Relaxed structures from a DFT study of Mo on Si's site at the C core of the basal 90° Shockley partial in SiC (P63mc)

They can include metastable forms and reference structures, such as a clean host or a free molecule. Learned potentials proposed many of the starting structures, and made any amorphous part.

The defect in the dipole's cell (C448MoSi447, charge +1, net moment 1 μB), relaxed in r2SCAN:
896
Lattice="19.5527 -20.1928 -1.5565 17.7566 20.1928 1.5522 0 0 12.3107" pbc="T T T"
C 8.895 -5.513 -0.064
C 17.58 -17.965 -0.014
Si 19.368 -17.339 -0.009
C 19.454 -15.447 -0.01
Si 15.937 -14.796 -0.011
Si 21.239 -14.818 -0.01
C 15.97 -12.907 -0.011
C 21.283 -12.917 -0.011
Si 14.205 -12.279 -0.011
Si 19.51 -12.286 -0.011
Si 24.848 -12.298 -0.016
C 14.205 -10.406 -0.012
C 19.52 -10.394 -0.01
C 24.864 -10.391 -0.012
Si 12.43 -9.799 -0.014
Si 17.742 -9.766 -0.01
Si 28.432 -9.753 -0.013
Si 23.081 -9.749 -0.01
C 12.414 -7.925 -0.019
C 17.72 -7.874 -0.009
C 23.075 -7.84 -0.008
C 28.443 -7.827 -0.007
Si 8.885 -7.366 -0.035
Si 14.174 -7.291 -0.012
Si 19.489 -7.24 -0.008
Si 24.857 -7.193 -0.007
Si 30.236 -7.201 -0.015
C 14.133 -5.414 -0.009
C 19.435 -5.35 -0.007
C 24.829 -5.282 -0.002
C 30.263 -5.286 -0.02
Si 10.654 -4.908 -0.024
Si 5.415 -4.816 -0.022
Si 15.876 -4.752 -0.006
Si 21.2 -4.704 -0.008
Si 32.084 -4.687 -0.011
Si 26.619 -4.615 0.032
C 10.67 -3.077 -0.022
C 5.506 -2.921 -0.02
C 15.771 -2.859 0.002
C 21.083 -2.81 -0.01
C 32.167 -2.782 -0.016
Si 13.988 -2.263 0.004
Si 3.799 -2.239 0.009
Si 19.264 -2.198 -0.004
Si 24.64 -2.114 0.013
Si 30.377 -2.107 -0.028
C 13.758 -0.371 0.034
C 19.049 -0.313 -0.001
C 36.018 -0.303 -0.006
C 26.563 -2.682 0.092
C 4.066 -0.34 0.067
Si 11.945 0.205 0.06
Si 5.919 0.263 0.08
Si 27.168 0.536 0.372
Mo 9.129 0.276 1.113
C 8.102 -3.039 1.372
Si 25.076 0.534 1.405
C 20.233 -17.977 1.532
Si 22.035 -17.355 1.537
C 22.118 -15.461 1.531
C 16.806 -15.433 1.527
Si 18.582 -14.807 1.528
Si 23.913 -14.839 1.527
C 13.325 -12.886 1.529
C 18.623 -12.912 1.528
C 23.952 -12.931 1.525
Si 16.855 -12.283 1.527
Si 22.175 -12.289 1.528
C 11.549 -10.416 1.527
C 16.86 -10.4 1.528
C 22.189 -10.39 1.529
C 27.539 -10.4 1.526
Si 9.773 -9.816 1.524
Si 15.084 -9.781 1.528
Si 20.406 -9.759 1.529
Si 25.758 -9.746 1.528
C 9.766 -7.95 1.512
C 15.064 -7.898 1.527
C 20.391 -7.86 1.53
C 25.762 -7.826 1.531
Si 11.533 -7.34 1.526
Si 16.825 -7.259 1.53
Si 22.166 -7.222 1.531
Si 27.549 -7.182 1.536
C 6.265 -5.456 1.514
C 11.513 -5.478 1.528
C 16.772 -5.373 1.532
C 22.118 -5.328 1.532
C 27.558 -5.264 1.548
Si 8.04 -4.896 1.458
Si 13.247 -4.802 1.529
Si 18.526 -4.726 1.532
Si 23.891 -4.673 1.535
Si 29.386 -4.653 1.534
C 2.901 -2.866 1.539
C 13.169 -2.911 1.541
C 18.409 -2.833 1.535
C 23.773 -2.78 1.537
C 29.456 -2.757 1.534
Si 6.411 -2.363 1.509
Si 11.398 -2.347 1.521
Si 16.608 -2.218 1.542
Si 21.936 -2.174 1.534
Si 33.121 -2.173 1.527
C 1.357 -0.314 1.55
C 21.688 -0.292 1.531
C 33.365 -0.28 1.501
Si 19.889 0.328 1.541
Si 35.164 0.337 1.524
Si 29.927 0.394 1.524
C 8.89 2.241 1.467
C 19.72 2.22 1.543
Si 5.167 2.815 1.547
Si 10.759 2.776 1.533
Si 16.148 2.82 1.547
Si 21.465 2.865 1.541
Si 31.857 2.893 1.544
C 5.245 4.708 1.539
C 10.678 4.671 1.537
C 16.061 4.711 1.544
C 21.392 4.749 1.546
C 31.92 4.778 1.544
Si 7.046 5.333 1.519
Si 12.469 5.322 1.543
Si 17.834 5.355 1.544
Si 28.424 5.454 1.549
C 7.074 7.244 1.531
C 12.44 7.229 1.543
C 17.794 7.25 1.544
C 23.116 7.281 1.548
C 28.424 7.319 1.543
Si 10.653 7.863 1.541
Si 16.011 7.87 1.544
Si 21.339 7.886 1.545
Si 26.649 7.91 1.549
C 10.657 9.778 1.544
C 16.006 9.765 1.545
C 21.328 9.765 1.543
C 26.643 9.772 1.539
Si 14.23 10.404 1.545
Si 19.558 10.396 1.544
Si 24.867 10.377 1.54
C 24.867 12.247 1.535
C 14.253 12.31 1.548
C 19.574 12.288 1.545
Si 16.042 12.931 1.547
Si 21.349 12.897 1.542
C 16.1 14.825 1.549
C 21.395 14.783 1.542
Si 17.895 15.451 1.549
Si 27.662 -2.091 1.608
C 11.076 -0.474 1.582
C 16.379 -0.332 1.558
Si 3.159 0.311 1.564
Si 14.556 0.281 1.582
C 3.352 2.201 1.55
C 14.371 2.175 1.552
C 30.083 2.287 1.559
C 24.908 2.386 1.552
Si 26.66 2.989 1.603
C 26.662 4.845 1.574
Si 23.144 5.402 1.552
C 18.012 17.348 1.555
Si 16.261 17.995 1.552
C 6.857 -0.504 1.73
C 28.156 -0.239 1.737
C 8.321 -0.625 2.635
Si 8.833 -2.438 2.95
Si 8.885 -7.353 3.048
C 8.883 -5.489 3.026
Si 24.681 -2.118 3.045
C 24.406 -0.236 3.002
C 30.822 -0.249 3.015
Si 22.55 0.36 3.05
Si 7.903 2.79 3.027
C 17.576 -17.964 3.065
Si 19.364 -17.339 3.069
C 19.451 -15.447 3.067
Si 15.948 -14.783 3.067
Si 21.237 -14.817 3.068
C 15.977 -12.899 3.068
C 21.281 -12.917 3.066
Si 14.208 -12.281 3.069
Si 19.508 -12.286 3.067
Si 24.849 -12.298 3.063
C 14.207 -10.409 3.067
C 19.519 -10.395 3.068
C 24.864 -10.391 3.066
Si 12.433 -9.803 3.065
Si 17.741 -9.767 3.068
Si 28.433 -9.752 3.068
Si 23.082 -9.75 3.068
C 12.42 -7.934 3.061
C 17.719 -7.875 3.068
C 23.075 -7.841 3.069
C 28.443 -7.825 3.076
Si 14.175 -7.292 3.064
Si 19.488 -7.241 3.069
Si 24.858 -7.194 3.07
Si 30.236 -7.201 3.077
C 14.135 -5.413 3.066
C 19.434 -5.351 3.071
C 24.831 -5.286 3.07
C 30.265 -5.286 3.085
Si 10.63 -4.86 3.054
Si 5.42 -4.814 3.061
Si 15.875 -4.75 3.071
Si 21.198 -4.706 3.071
Si 32.09 -4.695 3.075
Si 26.622 -4.617 3.077
C 10.594 -2.966 3.065
C 5.522 -2.92 3.06
C 15.766 -2.855 3.077
C 21.077 -2.814 3.071
C 32.186 -2.801 3.079
C 26.571 -2.686 3.079
Si 13.975 -2.255 3.084
Si 3.802 -2.243 3.073
Si 19.261 -2.199 3.074
Si 30.415 -2.111 3.07
C 13.67 -0.371 3.131
C 4.015 -0.341 3.092
C 19.039 -0.315 3.072
C 36.008 -0.301 3.074
Si 0.509 0.324 3.091
Si 5.806 0.271 3.143
Si 17.24 0.31 3.084
Si 32.565 0.361 3.052
C 11.645 2.112 3.09
C 6.065 2.155 3.072
C 17.063 2.203 3.082
C 22.35 2.247 3.082
C 32.711 2.254 3.077
C 27.525 2.375 3.149
Si 13.447 2.779 3.093
Si 18.821 2.843 3.079
Si 24.068 2.928 3.102
Si 34.484 2.871 3.076
Si 29.275 2.997 3.094
C 7.94 4.684 3.052
C 13.369 4.679 3.083
C 18.736 4.73 3.082
C 24.027 4.8 3.102
C 29.299 4.849 3.083
Si 9.753 5.298 3.077
Si 15.153 5.335 3.084
Si 20.497 5.373 3.083
Si 25.78 5.442 3.108
Si 31.069 5.433 3.082
C 9.756 7.219 3.079
C 15.118 7.238 3.084
C 20.46 7.262 3.083
C 25.767 7.308 3.092
Si 7.975 7.877 3.076
Si 13.332 7.864 3.085
Si 18.681 7.878 3.083
Si 23.992 7.9 3.086
Si 29.309 7.913 3.083
C 13.331 9.769 3.085
C 18.672 9.766 3.083
C 23.982 9.768 3.08
Si 11.553 10.425 3.084
Si 16.899 10.4 3.084
Si 22.211 10.388 3.081
C 11.57 12.347 3.087
C 16.921 12.299 3.085
C 22.219 12.271 3.08
Si 18.702 12.919 3.084
Si 23.993 12.862 3.073
Si 13.368 12.954 3.085
C 18.76 14.81 3.086
C 13.415 14.853 3.086
Si 20.544 15.429 3.084
Si 15.225 15.469 3.087
C 15.334 17.367 3.088
Si 18.919 17.981 3.093
Si 11.773 0.202 3.18
Si 27.875 0.563 3.444
Si 8.353 0.234 4.381
C 8.062 -3.032 4.523
Si 29.97 0.539 4.473
C 8.784 2.097 4.521
C 20.231 -17.977 4.606
Si 22.032 -17.354 4.611
C 22.116 -15.461 4.605
C 16.804 -15.435 4.606
Si 18.581 -14.808 4.607
Si 23.911 -14.839 4.602
C 13.322 -12.893 4.608
C 18.622 -12.913 4.607
C 23.95 -12.931 4.601
Si 16.855 -12.282 4.607
Si 22.174 -12.289 4.605
C 11.55 -10.416 4.604
C 16.86 -10.399 4.607
C 22.189 -10.39 4.606
C 27.538 -10.401 4.604
Si 9.774 -9.817 4.6
Si 15.084 -9.779 4.606
Si 20.407 -9.758 4.607
Si 25.759 -9.745 4.606
C 9.767 -7.953 4.586
C 15.063 -7.895 4.605
C 20.392 -7.858 4.608
C 25.761 -7.825 4.61
Si 11.532 -7.336 4.592
Si 16.824 -7.258 4.607
Si 22.169 -7.219 4.608
Si 27.544 -7.173 4.615
C 6.258 -5.465 4.596
C 11.513 -5.471 4.587
C 16.772 -5.373 4.609
C 22.124 -5.323 4.609
C 27.535 -5.24 4.627
Si 8.024 -4.891 4.57
Si 13.253 -4.807 4.606
Si 18.526 -4.726 4.61
Si 23.903 -4.666 4.608
Si 29.34 -4.601 4.61
C 2.905 -2.859 4.614
C 13.185 -2.924 4.616
C 18.408 -2.834 4.613
C 23.807 -2.764 4.6
C 29.339 -2.629 4.606
Si 11.423 -2.378 4.634
Si 6.388 -2.3 4.612
Si 16.609 -2.219 4.616
Si 21.948 -2.171 4.603
Si 33.132 -2.173 4.609
C 1.377 -0.315 4.633
C 16.393 -0.333 4.62
C 21.688 -0.292 4.58
C 33.365 -0.282 4.606
Si 14.582 0.284 4.634
Si 19.888 0.328 4.601
Si 35.163 0.338 4.616
Si 25.116 0.387 4.6
C 3.368 2.194 4.634
C 14.389 2.178 4.624
C 19.715 2.22 4.617
C 24.955 2.284 4.633
C 30.14 2.389 4.622
Si 10.681 2.695 4.609
Si 5.19 2.798 4.639
Si 16.157 2.823 4.621
Si 21.458 2.865 4.618
Si 31.891 2.935 4.618
C 10.65 4.625 4.615
C 5.251 4.699 4.622
C 16.066 4.713 4.621
C 21.389 4.75 4.622
C 26.66 4.831 4.65
C 31.94 4.807 4.619
Si 7.052 5.324 4.608
Si 12.451 5.301 4.62
Si 17.837 5.356 4.621
Si 23.137 5.415 4.628
Si 28.424 5.444 4.632
C 7.075 7.24 4.614
C 12.433 7.218 4.621
C 17.796 7.251 4.622
C 23.112 7.289 4.625
C 28.424 7.312 4.624
Si 10.652 7.864 4.619
Si 16.012 7.871 4.622
Si 21.337 7.889 4.622
Si 26.65 7.909 4.627
C 10.657 9.778 4.622
C 16.006 9.766 4.622
C 21.326 9.767 4.62
C 26.643 9.77 4.617
Si 14.23 10.407 4.623
Si 19.557 10.397 4.622
Si 24.868 10.379 4.618
C 14.253 12.314 4.624
C 19.574 12.289 4.622
C 24.868 12.251 4.612
Si 16.043 12.932 4.624
Si 21.35 12.899 4.62
C 16.1 14.827 4.625
C 21.399 14.786 4.62
Si 17.896 15.452 4.625
C 18.012 17.352 4.63
Si 16.258 17.996 4.629
Si 27.379 -2.063 4.674
C 6.601 -0.391 4.692
Si 3.196 0.303 4.659
Si 26.666 2.971 4.676
C 11.013 -0.546 4.841
C 26.892 -0.232 4.799
C 9.489 -0.565 5.549
Si 8.98 -2.401 5.991
C 17.58 -17.965 6.141
Si 19.367 -17.341 6.145
C 19.453 -15.448 6.145
Si 15.937 -14.797 6.145
Si 21.238 -14.819 6.145
C 15.97 -12.907 6.145
C 21.282 -12.918 6.144
Si 14.205 -12.279 6.144
Si 19.509 -12.286 6.145
Si 24.849 -12.3 6.139
C 14.205 -10.406 6.144
C 19.52 -10.395 6.145
C 24.864 -10.392 6.144
Si 12.43 -9.799 6.143
Si 17.742 -9.766 6.145
Si 28.433 -9.752 6.143
Si 23.082 -9.75 6.145
C 12.414 -7.925 6.138
C 17.721 -7.874 6.145
C 23.075 -7.841 6.147
C 28.443 -7.826 6.149
Si 8.886 -7.366 6.124
Si 14.174 -7.29 6.144
Si 19.49 -7.24 6.147
Si 24.857 -7.193 6.149
Si 30.236 -7.201 6.14
C 8.895 -5.516 6.1
C 14.133 -5.411 6.148
C 19.436 -5.35 6.148
C 30.263 -5.285 6.136
Si 10.649 -4.9 6.139
Si 5.41 -4.816 6.134
Si 15.877 -4.752 6.15
Si 21.201 -4.704 6.147
Si 32.084 -4.687 6.144
C 5.495 -2.925 6.132
C 21.084 -2.81 6.144
C 32.167 -2.782 6.139
Si 19.265 -2.198 6.149
Si 30.377 -2.107 6.127
C 24.23 -0.26 6.104
C 36.02 -0.303 6.147
C 30.645 -0.216 6.08
Si 22.485 0.351 6.13
Si 32.499 0.371 6.124
C 11.683 2.12 6.145
Si 7.944 2.74 6.113
C 7.953 4.657 6.136
C 24.829 -5.282 6.153
Si 26.619 -4.615 6.188
C 10.657 -3.067 6.151
C 15.775 -2.86 6.156
C 26.563 -2.682 6.248
Si 13.993 -2.259 6.16
Si 3.794 -2.237 6.163
Si 24.64 -2.114 6.168
C 13.781 -0.37 6.181
C 4.059 -0.342 6.223
C 19.05 -0.313 6.151
Si 11.993 0.225 6.223
Si 0.506 0.324 6.163
Si 17.236 0.31 6.163
C 6.094 2.148 6.189
C 17.062 2.203 6.163
C 22.341 2.246 6.153
C 32.699 2.256 6.155
C 27.513 2.352 6.228
Si 13.463 2.795 6.156
Si 18.821 2.84 6.159
Si 24.062 2.933 6.156
Si 29.267 2.944 6.176
Si 34.48 2.867 6.158
C 13.377 4.688 6.158
C 18.736 4.728 6.161
C 24.024 4.801 6.16
C 29.292 4.817 6.169
Si 9.757 5.292 6.152
Si 15.158 5.34 6.159
Si 20.497 5.372 6.161
Si 25.78 5.439 6.182
Si 31.062 5.422 6.16
C 9.756 7.217 6.156
C 15.121 7.241 6.16
C 20.46 7.261 6.161
C 25.767 7.307 6.168
Si 7.976 7.876 6.154
Si 13.334 7.863 6.159
Si 18.681 7.878 6.161
Si 23.991 7.899 6.164
Si 29.309 7.914 6.16
C 13.333 9.767 6.16
C 18.671 9.766 6.16
C 23.982 9.767 6.158
Si 11.556 10.42 6.161
Si 16.899 10.4 6.161
Si 22.21 10.387 6.159
C 11.576 12.335 6.165
C 16.921 12.299 6.162
C 22.217 12.269 6.158
Si 18.702 12.919 6.161
Si 23.99 12.859 6.153
Si 13.371 12.951 6.165
C 13.421 14.85 6.168
C 18.76 14.812 6.162
Si 20.545 15.432 6.161
Si 15.228 15.467 6.166
C 15.341 17.365 6.168
Si 18.922 17.981 6.17
Si 5.923 0.251 6.284
Si 27.168 0.536 6.527
Si 9.418 0.204 7.369
C 8.073 -3.035 7.527
Si 8.032 -4.887 7.617
Si 25.076 0.534 7.56
C 8.966 2.098 7.58
C 20.23 -17.979 7.687
Si 22.032 -17.357 7.689
C 22.116 -15.462 7.685
C 16.806 -15.433 7.683
Si 18.582 -14.807 7.683
Si 23.912 -14.841 7.678
C 13.325 -12.886 7.684
C 18.622 -12.912 7.683
C 23.95 -12.932 7.679
Si 16.855 -12.283 7.683
Si 22.174 -12.289 7.682
C 11.549 -10.417 7.682
C 16.86 -10.4 7.683
C 22.189 -10.39 7.684
C 27.539 -10.401 7.68
Si 9.773 -9.816 7.68
Si 15.085 -9.781 7.683
Si 20.407 -9.759 7.684
Si 25.759 -9.747 7.682
C 9.767 -7.951 7.669
C 15.065 -7.898 7.681
C 20.391 -7.86 7.686
C 25.762 -7.827 7.686
Si 11.533 -7.336 7.682
Si 16.826 -7.259 7.684
Si 22.166 -7.222 7.686
Si 27.549 -7.182 7.692
C 6.258 -5.459 7.67
C 11.513 -5.473 7.685
C 16.774 -5.374 7.687
C 22.118 -5.328 7.688
C 27.558 -5.264 7.703
Si 13.247 -4.795 7.685
Si 18.528 -4.727 7.687
Si 23.891 -4.673 7.69
Si 29.386 -4.653 7.689
C 2.894 -2.869 7.694
C 13.172 -2.902 7.697
C 18.413 -2.833 7.689
C 23.773 -2.78 7.692
C 29.457 -2.757 7.689
Si 6.374 -2.363 7.678
Si 11.404 -2.32 7.682
Si 16.614 -2.219 7.696
Si 21.936 -2.174 7.689
Si 33.121 -2.173 7.682
C 11.163 -0.427 7.745
C 1.349 -0.315 7.704
C 16.391 -0.333 7.711
C 21.687 -0.292 7.686
C 33.366 -0.281 7.655
Si 3.151 0.306 7.72
Si 14.576 0.283 7.734
Si 19.887 0.328 7.696
Si 35.166 0.336 7.678
Si 29.927 0.394 7.68
C 3.351 2.198 7.706
C 14.377 2.176 7.707
C 19.719 2.22 7.698
C 30.083 2.287 7.714
C 24.908 2.385 7.708
Si 5.174 2.806 7.702
Si 10.752 2.761 7.677
Si 16.151 2.822 7.702
Si 21.464 2.864 7.696
Si 31.857 2.892 7.699
C 5.245 4.704 7.695
C 10.685 4.662 7.691
C 16.063 4.712 7.699
C 21.391 4.749 7.701
C 26.662 4.844 7.73
C 31.92 4.778 7.699
Si 7.051 5.319 7.672
Si 12.468 5.32 7.698
Si 17.835 5.355 7.699
Si 23.143 5.402 7.707
Si 28.424 5.454 7.704
C 7.075 7.238 7.688
C 12.441 7.229 7.698
C 17.795 7.251 7.699
C 23.116 7.281 7.703
C 28.424 7.318 7.699
Si 10.654 7.861 7.696
Si 16.012 7.871 7.7
Si 21.339 7.885 7.7
Si 26.649 7.91 7.704
C 10.657 9.777 7.7
C 16.006 9.766 7.7
C 21.328 9.764 7.698
C 26.643 9.772 7.695
Si 14.23 10.405 7.701
Si 19.557 10.395 7.699
Si 24.867 10.378 7.696
C 24.866 12.247 7.69
C 14.253 12.311 7.703
C 19.573 12.288 7.7
Si 16.042 12.931 7.702
Si 21.348 12.897 7.697
C 16.101 14.825 7.704
C 21.392 14.782 7.697
Si 17.896 15.451 7.703
C 18.014 17.348 7.707
Si 16.262 17.995 7.705
Si 27.662 -2.091 7.763
Si 26.66 2.989 7.758
C 6.744 -0.523 7.904
C 28.157 -0.239 7.893
C 8.264 -0.531 8.605
Si 8.812 -2.364 9.065
Si 7.934 2.727 9.133
C 17.575 -17.964 9.221
Si 19.364 -17.339 9.224
C 19.451 -15.447 9.223
Si 15.948 -14.783 9.223
Si 21.236 -14.817 9.222
C 15.977 -12.899 9.223
C 21.281 -12.917 9.221
Si 14.208 -12.281 9.224
Si 19.508 -12.286 9.223
Si 24.85 -12.3 9.215
C 14.207 -10.409 9.222
C 19.519 -10.395 9.223
C 24.865 -10.392 9.221
Si 12.433 -9.803 9.22
Si 17.741 -9.768 9.223
Si 23.082 -9.75 9.223
Si 28.433 -9.752 9.222
C 12.421 -7.935 9.214
C 17.72 -7.875 9.224
C 23.076 -7.841 9.225
C 28.443 -7.826 9.231
Si 8.884 -7.351 9.201
Si 14.176 -7.292 9.218
Si 19.489 -7.241 9.225
Si 24.858 -7.194 9.225
Si 30.236 -7.201 9.232
C 8.881 -5.489 9.176
C 14.138 -5.414 9.218
C 19.434 -5.352 9.227
C 24.831 -5.286 9.226
C 30.265 -5.286 9.24
Si 5.41 -4.823 9.218
Si 10.621 -4.845 9.203
Si 15.878 -4.751 9.225
Si 21.199 -4.706 9.226
Si 32.091 -4.695 9.23
Si 26.622 -4.617 9.232
C 5.499 -2.942 9.225
C 10.577 -2.948 9.208
C 15.776 -2.857 9.232
C 21.078 -2.815 9.227
C 32.187 -2.801 9.234
C 26.571 -2.686 9.235
Si 13.991 -2.254 9.237
Si 3.787 -2.249 9.233
Si 19.262 -2.199 9.23
Si 24.681 -2.118 9.201
Si 30.415 -2.111 9.226
C 19.039 -0.315 9.23
C 36.006 -0.301 9.23
C 24.406 -0.236 9.157
C 30.822 -0.249 9.17
Si 0.505 0.323 9.246
Si 17.241 0.31 9.243
Si 22.549 0.36 9.205
Si 32.566 0.36 9.207
C 6.065 2.133 9.225
C 11.659 2.113 9.246
C 17.062 2.203 9.24
C 22.35 2.246 9.237
C 32.711 2.254 9.232
Si 13.451 2.783 9.247
Si 18.82 2.843 9.236
Si 34.484 2.87 9.231
Si 29.276 2.997 9.249
C 7.95 4.647 9.189
C 13.373 4.681 9.239
C 18.736 4.73 9.238
C 29.299 4.848 9.239
Si 9.756 5.287 9.223
Si 15.155 5.336 9.239
Si 20.497 5.373 9.239
Si 31.069 5.433 9.238
C 9.755 7.213 9.234
C 15.119 7.239 9.239
C 20.46 7.262 9.239
C 25.767 7.308 9.247
Si 7.976 7.875 9.227
Si 13.332 7.864 9.239
Si 18.681 7.878 9.238
Si 23.992 7.9 9.242
Si 29.309 7.912 9.238
C 13.331 9.769 9.24
C 18.671 9.765 9.238
C 23.982 9.767 9.236
Si 11.554 10.424 9.239
Si 16.898 10.4 9.239
Si 22.21 10.388 9.237
C 11.57 12.347 9.242
C 16.92 12.298 9.24
C 22.217 12.269 9.235
Si 18.701 12.918 9.24
Si 23.991 12.863 9.229
Si 13.368 12.954 9.241
C 18.757 14.809 9.241
C 13.415 14.853 9.241
Si 20.541 15.427 9.239
Si 15.226 15.468 9.242
C 15.335 17.367 9.243
Si 18.915 17.98 9.248
C 13.71 -0.37 9.289
C 3.976 -0.348 9.262
Si 5.762 0.242 9.292
Si 11.848 0.208 9.325
C 27.525 2.375 9.304
Si 24.067 2.928 9.257
C 24.027 4.8 9.257
Si 25.78 5.441 9.263
Si 27.875 0.563 9.599
Si 8.34 0.203 10.406
Si 29.971 0.539 10.628
C 9.768 -7.952 10.74
Si 11.532 -7.335 10.743
C 11.514 -5.47 10.734
Si 8.022 -4.884 10.71
C 8.057 -3.02 10.651
C 21.688 -0.292 10.736
C 8.787 2.082 10.677
Si 7.052 5.317 10.739
C 20.231 -17.976 10.762
Si 22.031 -17.352 10.765
C 22.117 -15.459 10.76
C 16.804 -15.435 10.762
Si 18.581 -14.808 10.763
Si 23.912 -14.838 10.754
C 13.322 -12.893 10.763
C 18.622 -12.913 10.762
C 23.951 -12.931 10.755
Si 16.855 -12.282 10.763
Si 22.174 -12.289 10.759
C 11.55 -10.416 10.759
C 16.86 -10.399 10.763
C 22.19 -10.39 10.761
C 27.538 -10.402 10.757
Si 9.774 -9.817 10.754
Si 15.085 -9.779 10.761
Si 20.407 -9.758 10.762
Si 25.759 -9.746 10.76
C 15.064 -7.896 10.76
C 20.392 -7.858 10.763
C 25.761 -7.825 10.765
Si 16.825 -7.259 10.762
Si 22.169 -7.219 10.764
Si 27.544 -7.173 10.77
C 6.258 -5.467 10.751
C 16.772 -5.373 10.765
C 22.124 -5.323 10.765
C 27.535 -5.24 10.782
Si 13.256 -4.812 10.757
Si 18.526 -4.727 10.766
Si 23.903 -4.666 10.763
Si 29.34 -4.601 10.765
C 2.9 -2.863 10.776
C 13.196 -2.931 10.763
C 18.409 -2.834 10.77
C 23.807 -2.764 10.755
C 29.339 -2.629 10.761
Si 11.438 -2.39 10.765
Si 6.381 -2.308 10.757
Si 16.611 -2.22 10.773
Si 21.948 -2.171 10.759
Si 33.131 -2.174 10.765
Si 27.379 -2.063 10.83
C 6.604 -0.408 10.834
C 1.365 -0.315 10.796
C 16.395 -0.333 10.783
C 33.365 -0.282 10.762
Si 3.177 0.303 10.814
Si 14.586 0.283 10.799
Si 19.887 0.328 10.758
Si 35.162 0.338 10.772
Si 25.116 0.387 10.756
C 3.362 2.193 10.787
C 14.386 2.177 10.784
C 19.714 2.22 10.773
C 24.955 2.284 10.789
C 30.14 2.389 10.777
Si 10.68 2.691 10.755
Si 5.184 2.794 10.774
Si 16.155 2.823 10.78
Si 21.458 2.864 10.774
Si 31.891 2.935 10.773
Si 26.666 2.971 10.832
C 10.649 4.622 10.769
C 5.25 4.696 10.772
C 16.066 4.712 10.777
C 21.389 4.75 10.777
C 26.66 4.831 10.805
C 31.94 4.806 10.775
Si 12.45 5.299 10.774
Si 17.837 5.356 10.777
Si 23.137 5.414 10.783
Si 28.424 5.443 10.787
C 7.076 7.235 10.761
C 12.433 7.217 10.776
C 17.796 7.251 10.777
C 23.112 7.289 10.78
C 28.424 7.312 10.779
Si 10.652 7.862 10.772
Si 16.012 7.871 10.777
Si 21.337 7.888 10.778
Si 26.649 7.909 10.783
C 10.657 9.777 10.776
C 16.006 9.766 10.778
C 21.326 9.766 10.776
C 26.643 9.769 10.772
Si 14.23 10.407 10.778
Si 19.556 10.396 10.777
Si 24.868 10.379 10.773
C 14.253 12.313 10.779
C 19.572 12.287 10.778
C 24.868 12.251 10.767
Si 16.042 12.931 10.779
Si 21.346 12.895 10.775
C 16.099 14.826 10.781
C 21.391 14.779 10.776
Si 17.895 15.451 10.781
C 18.011 17.351 10.787
Si 16.257 17.995 10.785
C 11.058 -0.558 10.937
C 26.892 -0.232 10.954
C 9.553 -0.608 11.521
Si 8.996 -2.418 12.114
C 30.645 -0.216 12.235
Si 7.907 2.78 12.229
C 24.23 -0.26 12.26
Si 0.503 0.325 12.322
Si 17.235 0.31 12.323
Si 22.486 0.351 12.286
Si 32.498 0.371 12.28
C 11.659 2.109 12.308
C 6.082 2.152 12.337
C 17.061 2.202 12.32
C 22.341 2.246 12.308
C 32.699 2.256 12.311
Si 13.456 2.789 12.314
Si 18.821 2.84 12.316
Si 24.062 2.933 12.311
Si 29.267 2.944 12.332
Si 34.48 2.867 12.314
C 7.945 4.678 12.281
C 13.372 4.683 12.315
C 18.736 4.728 12.316
C 24.024 4.801 12.315
C 29.292 4.817 12.325
Si 9.756 5.298 12.3
Si 15.156 5.337 12.314
Si 20.497 5.372 12.317
Si 25.78 5.439 12.337
Si 31.062 5.422 12.316
C 9.756 7.218 12.31
C 15.119 7.238 12.315
C 20.46 7.261 12.317
C 25.767 7.306 12.323
Si 7.975 7.875 12.305
Si 13.333 7.863 12.313
Si 18.681 7.877 12.317
Si 23.992 7.899 12.319
Si 29.309 7.914 12.316
C 13.333 9.767 12.315
C 18.671 9.765 12.316
C 23.982 9.767 12.313
Si 11.556 10.419 12.316
Si 16.898 10.399 12.317
Si 22.21 10.387 12.314
C 11.576 12.335 12.32
C 16.92 12.299 12.318
C 22.217 12.268 12.313
Si 18.701 12.918 12.317
Si 23.991 12.858 12.308
Si 13.371 12.951 12.32
C 13.421 14.85 12.323
C 18.758 14.811 12.319
Si 20.543 15.429 12.318
Si 15.228 15.467 12.322
C 15.34 17.365 12.324
Si 18.918 17.98 12.33
C 27.513 2.353 12.383
